Calculated properties

When N on S's site in tetragonal SiS2 (I-42d) (in the growth that favours it most) is calculated with r2SCAN with HSE06 band edges, the formation energy with Fermi level in mid gap is 1.53 eV.

When the (101̄) face of Sr₂BiV₃O₁₁ (No. 2) (terminated by O over O, O, SrO, SrVO, BiVO₂ and V, from the bulk band edges) is calculated with r2SCAN, the ionization energy is 6.95 eV.

When the point defect O_P in InAl₃P₄ (No. 215) (in the growth that favours it most) is calculated with r2SCAN with HSE06 band edges (remark: further charges may be stable), the formation energy with Fermi level at valence band top (charge +1) is 1.44 eV, the formation energy with Fermi level at valence band top (charge 0) is 3.02 eV and the formation energy with Fermi level at valence band top (charge -1) is 4.42 eV.

We ran r2SCAN with HSE06 band edges on the point defect In_Cd in CdZnSi₂P₄ (No. 82) (in the growth that favours it most) and found that its formation energy with Fermi level at valence band top (charge +1) is -1.15 eV and its formation energy with Fermi level at valence band top (charge 0) is 0.94 eV.

We ran r2SCAN+U on the (111̄) face of NiSb₂F₈ (No. 15) (terminated by a half-occupied layer of F over Sb, from the bulk band edges) and found that its ionization energy is 8.69 eV.

We ran r2SCAN on the (110) surface of GdAl (Cmcm) (ending in Gd over Al) and found that its moment within spheres of topmost atoms (Gd) is 7.50 μB.

When the (100) face of ScNi (No. 221) (terminated by Sc over Ni) is calculated with r2SCAN, the work function is 3.61 eV.

When the point defect W_Zr in polar orthorhombic zirconia is calculated with DD-RSH-CAM (remark: further charges may be stable), the transition level above valence band (-1/-3) is 5.74 eV, the transition level below conduction band (-1/-3) is 0.71 eV, the transition level above valence band (-3/-4) is 5.99 eV and the transition level below conduction band (-3/-4) is 0.45 eV.